formula; symmetry; case; functional; theoretical energy gap [eV]; experiment
trigonal AgAlS2; #156; -; DD-RSH-CAM; 3.1; AgAlS2 (chalcopyrite, I-42d): band gap 3.13 eV
monoclinic AlGaN4Sc2; #12; +2.4% biaxial strain in the (001) plane, other dimensions held; DD-r2SCANH; 2.5; -